Crystal & Case & Functional & Remark & Result \\
\hline
splitting of surface-bound SiH$_{3}$CH$_{3}$ into adsorbed SiH$_{2}$CH$_{3}$ and one hydrogen adatom on the silicon-terminated (111) face of CoSi$_{2}$ precovered with 9.9 chlorine atoms per square nanometer & simulation cell of 1.12 nm² in the surface plane & rev-vdW-DF2 & the layer has a lower arrangement that the search missed; the surface itself rearranges; the layer rearranges into a higher form than its reference, and a lower one may exist; may include a further rebuilding of the surface & r(Si···H) of the scissile bond in the transition structure 1.96 Å; ν$_{imag}$ of the transition state (magnitude, slab frozen) 989 cm-1; net adsorbate charge at the transition state from Bader analysis -0.12 e; ZPVE correction to the forward barrier height -0.05 eV \\
reaction SiH4* + F* → SiH3* + HF* on Ru/Si-terminated CsCl-type RuSi(110) precovered with 12.3 F per nm² & simulation cell of 0.97 nm² in the surface plane & rev-vdW-DF2 & the layer has a lower arrangement that the search missed; the surface itself rearranges; the layer rearranges into a lower form than its reference; may include a further rebuilding of the surface & r(Si···H) of the scissile bond in the transition structure 2.28 Å; TS H···F distance (bond formation) 1.35 Å; ν$_{imag}$ of the transition state (magnitude, slab frozen) 979 cm-1; net adsorbate charge at the transition state from Bader analysis -0.03 e; ZPVE correction to the forward barrier height -0.09 eV \\